{"formula": "Th2CoAu", "sg": "P2_1/m", "xc": "DFT-r2SCAN", "magnitude of e²qQ/h at the Au site [MHz]": 176, "highest ν_NQR(Au) [MHz]": 90.7}
{"formula": "Y2MnCo", "sg": "Amm2", "xc": "r²SCAN + SOC", "m_orb(Mn) for M ∥ a [Bohr magnetons]": 0.006, "m_orb(Mn) for M ∥ b [Bohr magnetons]": 0.014}